Calculations on initially bare CoSi2(111), ending in a Si-Co-Si trilayer, after adsorbing 3.6 S per nm² (1.10 nm² cell) with r2SCAN+rVV10 (remark: a rebuilt layer, which a real surface needn't reach; from a provisional projection) yield a mean ICOHP of the intact Co–Si back bonds before modification, for surface Co bonded to 1 S of the added atoms of -2.01 eV and a ⟨ICOHP⟩ of intact Co–Si backbonds, after modification, surface Co with 1 added S of -1.91 eV.